LaZn2Al2 intermetallic (No. 123), on the lattice of SrZn2Al2 / DFT-r2SCAN (remark: without LO-TO splitting) / top optical phonon: 283 cm⁻¹
Fe5Sn intermetallic (No. 65) / DFT-r2SCAN / volume: 13.3 Å³ per atom